First-principles data

We ran LAK on V5Al (space group No. 123) and found that its DOS within ~0.2 eV of EF is 0.938 states/eV per atom. We ran LDA on thallium tin triiodide (space group No. 148) and found that its G_VRH is 2.19 GPa, its E_Hill is 6.29 GPa, its elastic constant C11 is 21.89 GPa, its elastic constant C12 is 19.33 GPa and its elastic constant C13 is 14.90 GPa. We ran vdW-DF2 on NaCuS (space group No. 194) and found that its frequency of the lowest Γ-point optical mode (negative values denote imaginary frequencies) is 45.29 cm-1. When K2MgBr2I2 (space group No. 139) is calculated with r2SCAN, the calculated band-gap energy is 3.92 eV. When Nb6W (space group No. 12) is calculated with HSE06, the V/N is 17.5 Å^3/atom. When In3AlPAs3 (space group No. 160) is calculated with HISS (remark: without LO-TO splitting), the ω_max(Γ) is 378 cm-1. We ran HSE06 on Hf2ZrGa3Al6 (space group No. 69) and found that its bulk modulus B0 is 112 GPa. We ran MACE-MPA-0+D3(BJ) (machine-learned potential) on Cs4KCuO2S (space group No. 123) and found that its G_VRH is 9.34 GPa, its E_Hill is 24.81 GPa, its elastic constant C11 is 45.01 GPa, its elastic constant C12 is 11.11 GPa, its elastic constant C13 is 12.01 GPa and its elastic constant C33 is 57.78 GPa. We ran vdW-DF3-opt1 on Ta3TiW4 (space group No. 123) and found that its V/N is 16.3 Å^3/atom. When MoSSe (space group No. 8) ((100) biaxial strain, ε = +1.5%) is calculated with CHGNet 0.3.0+D3(BJ) (machine-learned potential), the frequency of the lowest Γ-point optical mode (negative values denote imaginary frequencies) is 102.7 cm-1. When NaCl-type gallium mononitride ((111) in-plane biaxial strain of -3%, no out-of-plane cell relaxation) is calculated with WC, the calculated minimum vertical band gap is 3.516 eV. Experiment gives unstrained GaN (hexagonal, P63mc) a band gap of 3.4 eV. When dihafnium sulfide (space group No. 194) (+2.4% axial strain along [11-20] at fixed cross-section) is calculated with SevenNet-l3i5 (machine-learned potential), the frequency of the lowest Γ-point optical mode (negative values denote imaginary frequencies) is 46.80 cm-1.